PET-OMat-S (machine-learned potential) predicts that the indium gallium nitride InGaN2 (P3m1) (remark: without LO-TO splitting) has a highest zone-center phonon of 621 cm⁻¹.
PBE predicts that TaRu2Al intermetallic (P4/mmm) has a lattice constant a of 3.117 Å, a lattice constant c of 6.094 Å, a density of 11.50 g/cm³, a mean distance to the nearest neighbour of 2.671 Å, a shortest distance from Ta to its first shell of neighbours of 2.696 Å and a longest distance from Ta to its first shell of neighbours of 2.696 Å.
r2SCAN gives face-centered cubic Nb a density of states within about 0.2 eV of the Fermi level of 1.348 states/eV per atom.
PBE gives Zn3SiTe (Pmmm) (remark: doubtful: it includes the strain energy of another functional's geometry) a formation energy of 0.20 eV per atom.
r2SCAN predicts that AlTaO4 (P-4m2) (remark: doubtful: it includes the strain energy of another functional's geometry) has a formation energy of -2.96 eV per atom.
PBE gives GeSi7 (P-43m) (-2.4% biaxial strain in the (001) plane) a density of 2.759 g/cm³, a mean distance to the nearest neighbour of 2.357 Å, a shortest distance from Si to its first shell of neighbours of 2.352 Å, a longest distance from Si to its first shell of neighbours of 2.391 Å and a strain normal to the (001) plane of 1.773 %.
r2SCAN+D3(BJ)-ATM predicts that the calcium strontium titanium oxide CaSrTi2O6 (Amm2) has a volume of 11.7 Å³ per atom.
PBEsol gives the tin germanide Sn5Ge (Cm) (+3.6% biaxial strain in the (010) plane) a lattice constant a of 24.32 Å, a lattice constant b of 4.701 Å, a lattice constant c of 7.682 Å, a density of 5.420 g/cm³, a mean distance to the nearest neighbour of 2.761 Å and a shortest distance from Ge to its first shell of neighbours of 2.688 Å.